SnTe4Y5 in I4/m, tetragonal was studied in r²SCAN+rVV10, where its heat of formation equals -1.5 eV/atom.
MgScZn6 in Amm2, orthorhombic was studied in r2SCAN meta-GGA, where its heat of formation equals -0.2 eV/atom.